TiVAl2 in P4/mmm / HSE06 (remark: doubtful: it includes the strain energy of another functional's geometry) / formation energy from the elements -0.4 eV per atom